First-principles data

[rev-vdW-DF2] the reaction H2* → 2 H* on Rh(211) precovered with 2.2 (EtCp) per nm², 1.78 nm² cell (remark: this method missed its lab check on clean surfaces' barriers; the layer rearranges into a higher form than its reference, and a lower one may exist; the search may have missed a lower arrangement of the layer; it binds differently on the clean surface; the clean surface's cell may differ in width): difference in gas-referenced transition-state energy between the covered and clean surfaces (covered − clean) = 0.53 eV